First-principles data

monoclinic AsS2Sb2 [C2/m], point defect Be_{As}, 1 in 6 | PET-MAD-S 1.6+D3(BJ) (machine-learned potential) | ΔE_sub 1.27 eV
rhombohedral Sb2Se2Te [R-3m], point defect Al_{Sb}, 1 in 26 | DFT (r2SCAN) (remark: doubtful: it includes the strain energy of another functional's geometry) | ΔE_sub -1.23 eV
trigonal NiPt [P3m1], (11-20)-oriented surface, 6.7 Å film | MEAM (force field) | γ_surf 1.99 J/m2
Cs3RbC4O4 [Amm2] | MACE-MPA-0 (machine-learned potential) (remark: doubtful: the cell and its end members may not have kept one structure) | mixing energy relative to CsCO and RbCO in the I4/mmm structure 5.629 meV/atom
WC-type ZrSe [P-6m2], (11-20) surface, 10.6 Å film | MS-PBEl (remark: doubtful: it includes the strain energy of another functional's geometry) | γ_surf 1.43 J/m2
monoclinic ordered Hf0.5Zr1.5NiGeSi [Cm] | SevenNet-l3i5 (machine-learned potential) | shear modulus (VRH average) 65.86 GPa | Hill-averaged Young's modulus 172.6 GPa | highest zone-center phonon frequency of the computed cell 391.3 cm-1 | mixing energy relative to Hf2NiGeSi and Zr2NiGeSi in the C2/m structure 7.427 meV/atom | Poisson's ratio (Hill) 0.310 | polycrystalline longitudinal sound velocity 5.550 km s⁻¹
BN [F-43m], Co substituting for B, 3.7% Co | DFT (r2SCAN) | lattice parameter a 3.642 Å | average bond length at the dopant site (4 nearest neighbors) 1.779 Å | per-atom volume change ΔV/V0 2.717 %
monoclinic Bi2FInO4 [C2/m], (010)-oriented surface, 8.5 Å film | DFT (PBEsol) | CBM depth below vacuum 4.00 eV
orthorhombic Cu5Rh [Cmmm], (100)-oriented surface, 5.5 Å film | DFT (r2SCAN) | mean density of states in a window of roughly ±0.2 eV centred on EF 0.740 states/eV per atom
monoclinic ordered Cd0.8Hg0.2S0.6Te0.4 [Cm], point defect Sb_{Te} (site 1 of 2), 1 in 6 | hybrid DFT (HSE06) | calculated highest occupied to lowest unoccupied eigenvalue gap 0.000 eV
cubic B3Ba4N6Na [Im-3m], point defect C_{N}, 1 in 12 | r²SCAN+D4 | net spin magnetic moment per cell 1 μB | largest local spin magnetic moment μ_spin 0.261 μB
monoclinic NiPdSe4Sr2 [C2/m] | optB88-vdW (remark: doubtful: it includes the strain energy of another functional's geometry) | mixing energy relative to SrPdSe2 and SrNiSe2 in the Cmcm structure 3.116 meV/atom
tetragonal O4SiZr [I41/amd], point defect Ag_{Si}, 1 in 6 | DFT (r2SCAN) | ΔE_sub 12.68 eV
tetragonal CaMg3Sr2 [P4/mmm], (110)-oriented surface, 8.6 Å film | DFT (r2SCAN) | γ_surf 0.56 J/m2
monoclinic Cd2O4Sn [C2/m], (110)-oriented surface, 12.5 Å film | DFT-LDA (remark: doubtful: it includes the strain energy of another functional's geometry) | γ_surf 0.68 J/m2
monoclinic S5SeSr6 [C2/m], (010)-oriented surface, 19.1 Å film | hybrid DFT (HSE06) | γ_surf 0.89 J/m2
Cl3Li2Tl, (010) slab, about 8 Å thick (on the ordered crystal's own axes) | optB88-vdW | CBM depth below vacuum 3.17 eV
orthorhombic ordered In0.75Ga0.25P0.75Sb0.25 [Amm2], (010)-oriented surface, 8.4 Å film | HISS | ionization energy 5.10 eV
K2Mg2CuAgSe4 [P-1] | DFT (PBEsol) | theoretical density 3.929 g/cm^3 | ⟨dNN⟩ 2.607 Å | lattice parameter a 5.795 Å | b-axis length 6.360 Å | c-axis lattice parameter 7.506 Å | average distance between Cu and its 2 nearest neighbours 2.244 Å
monoclinic Ag2Al4Cu3Ti [Cm] | DFT (r2SCAN) | mean density of states in a window of roughly ±0.4 eV centred on EF 0.476 states/eV per atom
AsP, point defect Sb_{As} in a sheet, 1 in 16 | hybrid DFT (HSE06) | ΔE_sub 0.25 eV
monoclinic CaCr2O6 [C2/m], point defect Sc_{Ca}, 1 in 4 | DFT (PBEsol) | calculated highest occupied to lowest unoccupied eigenvalue gap 0.000 eV
tetragonal BaBiFMg [P4/nmm], (100)-oriented surface, 9.3 Å film | DFT (PBEsol) | ionization energy 3.21 eV
Ag6ZnGa5 [C2/m] | SOGGA | mean density of states in a window of roughly ±0.4 eV centred on EF 0.325 states/eV per atom